{"compound": "RuPdSi4", "space_group": "R-3m, No. 166", "system": "in the RuCoSi4 lattice", "method": "SCAN", "calculated bandgap [eV]": 0.00}
{"compound": "ordered FeS0.25Te0.75", "space_group": "I4mm, No. 107", "method": "LDA", "calculated bandgap [eV]": 0.00}
{"compound": "1T-HfSe2", "space_group": "P-3m1, No. 164", "method": "HSE06", "calculated bandgap [eV]": 1.01, "lab value": "band gap 1.13 eV"}
{"compound": "LaSc2N3", "space_group": "P-3m1, No. 164", "method": "r2SCAN+rVV10+SOC", "remark": "doubtful: the gap is so narrow that the bands may be crossed or inverted", "calculated bandgap [eV]": 0.13}
{"compound": "Ge4SSe2Te", "space_group": "Pm, No. 6", "system": "+1% strain along [010], no Poisson relaxation", "method": "LDA", "calculated bandgap [eV]": 0.61}
{"compound": "FeIr3Ni2", "space_group": "P3m1, No. 156", "method": "RPBE", "calculated bandgap [eV]": 0.00}
{"compound": "zinc-blende ZnSe", "system": "+2.4% strain along [110], no Poisson relaxation", "method": "HSE06@PBE", "calculated bandgap [eV]": 2.19, "lab value": "unstrained ZnSe (zincblende, F-43m): band gap 2.82 eV (0 K)"}
{"compound": "ordered SnS1.5Te0.5", "space_group": "R-3m, No. 166", "system": "-2% uniaxial strain parallel to [11-20]", "method": "HSE03", "remark": "doubtful: the step to a band edge, which was taken from another method's bands, may not hold here", "calculated bandgap [eV]": 0.39}